formula, space group, case, functional, remark, result
F atom adsorbed on the clean Au(111) surface, -, coverage of 0.86 × 10¹⁴ cm⁻², vdW-DF2, the same calculation in r2SCAN+rVV10 missed its lab check; the real surface's reconstruction is left out, adsorption energy (negative if bound) -3.14 eV; adsorption energy referenced to half a gas-phase F2 molecule -2.23 eV
amorphous In-Ga-Zn-O (In:Ga:Zn = 1:3:2), -, "Zn atom (neighbours O at 1.88, 1.95, 2.03 and 2.05 Å; nearest metal Zn at 2.79 Å; 4.51 Å from the defect) at an O vacancy (charge +1; the missing O was bonded to 3 Ga; nearest metals Ga at 1.7 Å, Ga at 1.7 Å, Zn at 3.1 Å, Ga at 3.3 Å and Zn at 3.3 Å)", r2SCAN, a learned potential made the glass; this form is never the stable one in HSE06, s-projected atomic spin population (PAW sphere) 0.002 electrons; np↑ − np↓ within the atomic PAW sphere 0.003 electrons; net spin of d character in the atom's projector augmented-wave sphere 0.003 electrons
substitutional fluorine impurity (F_O) in amorphous In-Ga-Zn-O of composition In:Ga:Zn = 4:2:3, -, "where the removed O had bonds to Ga (1.88 Å), Zn (2.05 and 2.06 Å) and In (2.41 Å)", r2SCAN, a learned potential made the glass; not checked against measurements; one site in one model; in a larger cell the conduction band may take its electrons, (−/+) level's depth below the conduction band minimum -0.83 eV
gas-phase dissociation ZnMe(SiH3)⁻ → ZnMe + SiH3⁻, -, -, ωB97M-V//ωB97X-D3(BJ), not checked against measurements; the ion is at best metastable, dissociation energy (T = 0 K) 1.49 eV
tetragonal P42/nmc phase of Hf0.5Zr0.5O2 with Si on 6.25% of the cation sublattice and charge-uncompensated vacancies on 3.12% of the O sublattice, -, "zero stress, one Hf15Zr15Si2O62 special quasirandom structure (SQS)", r2SCAN, "not checked against measurements; the tetragonal cell is distorted, and is tetragonal only on average", pseudocubic short-axis length 5.065 Å; intermediate edge length of the pseudocubic cell 5.071 Å; longest pseudocubic lattice parameter 5.208 Å
an extra H atom in amorphous TaN, -, "mean over cells, no tunneling", RPBE + harmonic transition-state theory on rescaled r²SCAN geometries and vibrations, not checked against measurements; for H in metallic glasses such barriers are mostly above the measured ones; a learned potential made the glass; may be off by several orders of magnitude, diffusion coefficient at 25 °C as log₁₀(D/(m²/s)) -26.9; diffusion coefficient at 100 °C as log₁₀(D/(m²/s)) -22.8; diffusion coefficient at 400 °C as log₁₀(D/(m²/s)) -15.4
hydroxylated (0001) face of hexagonal La2O3 at an areal OH density of 10.0 nm⁻², -, "inhibitor layer of aniline (bound by aniline + OH* → C6H6N* + H2O), 1.20 nm² surface unit cell", r²SCAN+rVV10, this method missed its lab check on layers' densities and losses; sensitive to the site; the slab has a lower form, reaction energy per added molecule from 0 to 0.8 per nm² 0.17 eV; reaction energy per added molecule from 0.8 to 1.7 per nm² 0.31 eV; reaction energy per added molecule from 1.7 to 2.5 per nm² 0.29 eV
abstraction CoCl2(g) + SiH3(g) → CoCl(g) + SiH3Cl(g), -, -, PW6B95-D3(BJ)//ωB97X-D3(BJ), the same calculation in ωB97M-V missed its lab check on transition metals' reaction enthalpies, enthalpy change from reactants to products at 298 K -59.8 kJ mol⁻¹
interstitial O in amorphous InGaZnO4, -, "at a site where it rests at charge 0 as a peroxide ion, with O bonded to Zn at 2.05 Å, Ga at 2.07 Å, and O bonded to Ga at 1.95 Å, Zn at 2.10 Å, In at 2.28 Å, Fermi level at the conduction band minimum, against ½O2", DD-PBE0, "a learned potential made the glass; not checked against measurements, and a related check on crystals missed; one site in one model", energy required to form the defect in charge state 0 1.11 eV; energy required to form the defect in charge state -2 -1.98 eV
surface-bound CH3CHC on silicon-terminated NiSi2(111), -, -, rev-vdW-DF2, -, minimum bond length from adsorbed-species carbon to surface silicon 1.95 Å; minimum bond length from adsorbed-species carbon to surface nickel 2.02 Å; carbon–carbon bond length in the adsorbate 1.52 Å; C–H bond distance in the adsorbate 1.10 Å
gas-phase reaction Al(CH3CH(CH3)O)(CH3)2 + Si(OH)2(OSiH3)2 → Al(OSi(OH)(OSiH3)2)(CH3CH(CH3)O)(CH3) + CH4, -, second reactant: a molecular model of a geminal silanol; surface modeled: silica, transition-state theory with Eckart tunneling on ωB97M-V//ωB97X-D3(BJ), "not checked against measurements; overstated, as the saddle lies below the reactants", log₁₀[k∞(100 °C)/(cm³ molec⁻¹ s⁻¹)] -13.1; log₁₀[k∞(200 °C)/(cm³ molec⁻¹ s⁻¹)] -14.2; log₁₀[k∞(300 °C)/(cm³ molec⁻¹ s⁻¹)] -14.9; log₁₀[k∞(400 °C)/(cm³ molec⁻¹ s⁻¹)] -15.3
CHCHC(O)CHCCHC adsorbed on the Ni (111) facet, -, -, rev-vdW-DF2, this method missed its lab check, E_f [CH4(g)/H2O(g)/H2(g) reference] 8.39 eV
ZrN, No. 225, ruthenium-on-zirconium substitution, optB86b-vdW on r²SCAN geometries, not checked against measurements, "Ru impurity formation energy, referenced to bulk Ru and bulk Zr 5.09 eV"
amorphous In-Ga-Zn-O (In:Ga:Zn = 1:2:1), -, "Ga atom (bonded to 4 O; to 5 O without the defect; 2.38 Å from the defect) at an O vacancy (charge 0; the missing O was bonded to 3 Ga; nearest metals Ga at 1.6 Å, Ga at 1.8 Å, Ga at 2.4 Å, Zn at 2.7 Å and Ga at 3.5 Å)", LAK on r²SCAN geometries, "such values missed their lab check; a learned potential made the glass; the sign means little, as η is near 1", gallium-71 quadrupolar coupling C_Q -19.5 MHz
"layered hexagonal ZnO alloyed with Mg (33.3% of the cation sublattice), flat layers imposed", -, "epitaxial constraint: wurtzite-phase (0001), biaxial strain -1%, single quasirandom configuration, Zn32Mg16O48", r²SCAN+rVV10, -, crystal volume per cation-sublattice site 20.70 Å3; c/a 1.450; mean biaxial stress (tension positive) -22.6 GPa
silylation channel of the gas-phase HfF4 + SiH2Cl2 reaction leading to Hf(SiHCl2)F3 + HF, -, -, transition-state theory with Eckart tunneling on PW6B95-D3(BJ)//ωB97X-D3(BJ), not checked against measurements, log₁₀[k∞(100 °C)/(cm³ molec⁻¹ s⁻¹)] -41.4; log₁₀[k∞(200 °C)/(cm³ molec⁻¹ s⁻¹)] -35.6; log₁₀[k∞(300 °C)/(cm³ molec⁻¹ s⁻¹)] -31.8; log₁₀[k∞(400 °C)/(cm³ molec⁻¹ s⁻¹)] -29.1
the reaction H2O* + I* → HI* + OH* on Al/Co-terminated CoAl(110), -, -, harmonic transition-state theory on RPBE//rev-vdW-DF2, -, "lg(kf/s⁻¹) at 200 °C, site-normalised, unit coverages -3.2; lg(kf/s⁻¹) at 300 °C, site-normalised, unit coverages -0.6; lg(kf/s⁻¹) at 400 °C, site-normalised, unit coverages 1.2; log10(k_rev/s⁻¹) at 300 °C, per site at unit coverages 10.9"
amorphous TiO2 with 4.1 OH per nm², -, "reaction O-H* + HfCl4 → O-HfCl3* + HCl at a full inhibitor layer of trimethoxy(propyl)silane (bound by Si(nPr)(OMe)3 + H* → SiC5H13O2* + CH4O; 2.0 per nm²), less one molecule per cell,, 1.46 nm² cell, gas at 10 Pa", transition-state theory on rev-vdW-DF2//r²SCAN+rVV10, not checked against measurements; one patch of a glass that a learned potential made; with estimated vibrations, Arrhenius activation energy for desorption of the gaseous product at 250 °C 0.42 eV; log10 of the desorption rate constant of the gaseous product in s⁻¹ at 250 °C 11.7
Σ75 (7-51)[11-2] symmetric tilt grain boundary in rock-salt MgO, -, -, HSE06, "from thin grains and few k-points, so it can be tenths of an eV off; the two grains' band edges are offset, which narrows the gap", theoretical Eg 5.22 eV; highest occupied level minus bulk valence band maximum 0.29 eV; energy of the lowest empty state relative to the bulk conduction-band edge -0.95 eV
α-cristobalite SiO2(101) with 4.9 single silanols per nm², -, "reaction O-Hf(C5H5)(NMe2)2* + O3 → O-Hf(NMe2)2(C5H5O3)* (oxidant's insertion; following O-H* + HfCp(NMe2)3 → O-Hf(C5H5)(NMe2)2* + HNMe2; the grafted Hf is bonded to one O of the surface), 1.63 nm² cell", HSE06-D3(BJ)//r²SCAN+rVV10, not checked against measurements; an electron probably moves on adsorption; its electronic state is in doubt; the surface has already gained unpaired spins, reactant adsorption energy (negative if bound) -0.42 eV
reaction Al(iPr-amd)(CH3)2* → Al(CH3)2* + iPr-amd* on Cu(111), -, "iPr-amd: N,N'-diisopropylacetamidinate", RPBE//rev-vdW-DF2, -, apparent activation energy relative to the gas-phase reactant 2.31 eV
C6H6/Ru(0001), -, 1.59 nm² surface supercell, rev-vdW-DF2, not checked against measurements, "mean adsorption energy (per adsorbate, negative for favorable adsorption) at a surface density of 0.6 nm⁻² -2.46 eV; mean adsorption energy (per adsorbate, negative for favorable adsorption) at a surface density of 1.3 nm⁻² -2.32 eV; mean adsorption energy (per adsorbate, negative for favorable adsorption) at a surface density of 1.9 nm⁻² -2.21 eV; mean adsorption energy (per adsorbate, negative for favorable adsorption) at a surface density of 2.5 nm⁻² -2.08 eV"
gaseous ZrF4(thf), -, name: tetrafluoro(tetrahydrofuran)zirconium, ωB97X-D3(BJ), -, Hirshfeld partial charge on zirconium 0.87 e; per-atom F Hirshfeld charge -0.29 e; Hirshfeld charge on the tetrahydrofuran ligand 0.28 e
"Si0.5Ge0.5(100)-(2×1), with one H on each dimer atom", -, "reaction Mo(CO)6 → Mo(CO)5* + CO, 1.22 nm² cell", rev-vdW-DF2//r²SCAN+rVV10, not checked against measurements; one random arrangement of the alloy, adsorbed-product state energy with respect to the isolated reactants 0.33 eV; reaction energy from the separated reactants to the separated products 0.52 eV; energy cost of desorbing the volatile by-product 0.19 eV